crystal	symmetry	case	functional	Debye temperature from elastic wave velocities [K]
LiZn₂AlSe₄	I4̄, no. 82	on the lattice of LiCd2AlSe4	DFT-r2SCAN	271.8
anti-CdI2-type ditantalum carbide	-	-	DFT-r2SCAN	437.4
Fe₃As	Pm3̄m, no. 221	-	optB88-vdW	329.1
MgSc2Se2Te2	C2	-	DFT-HSE06	153.1
MnAlB	Cmmm, no. 65	-	DFT-PBEsol	562.8
KInCl₃	R3̄, no. 148	-	DFT-PBEsol	152.9
In2Al3N4Sb	Imm2	-	DFT-r2SCAN	454.2
VWB₄	Pmma, no. 51	-	DFT-HSE06	751.5
Bi₂CN₂O₂	P3̄m1, no. 164	-	DFT (LDA)	254.0
VNi	P4/mmm, no. 123	-	DFT-HSE06	504.7
Rb₂HgSnSe₄	I4̄2m, no. 121	on the lattice of K2HgSnSe4	DFT-r2SCAN	177.9
La₃CdO₄	Pm3̄m, no. 221	-	DFT-r2SCAN	309.2
SrZrTeO₆	P312, no. 149	-	DFT-r2SCAN	404.2
Ag₂UF₆	P6̄2m, no. 189	-	GAM	184.1
Sr₂LuAsO₆	C2/m, no. 12	on the lattice of Sr2LuSbO6	DFT-PBEsol	422.8
InGa₃P₂Sb₂	Cmm2, no. 35	-	DFT-PBEsol	287.0
Mg2SnTe4	I-42m	-	DFT-r2SCAN	155.4
V3Pt5	Cmmm	-	SevenNet-0 (machine-learned potential)	265.4
NaCuI₆	P1̄, no. 2	on the lattice of NaAuI6	DFT-HSE06	72.79
LaIrH₆	R3̄m, no. 166	-	DFT-r2SCAN	389.6
ZnSnO₃ (zinc tin trioxide)	R32, no. 155	-	DFT-r2SCAN	446.7
Sr₂Ca₃Pt₂	C2/m, no. 12	-	DFT-PBEsol	185.1
RuCu₂	Cmcm, no. 63	-	DFT-r2SCAN	344.7
KInBr3	R-3	-	DFT-PBEsol	119.5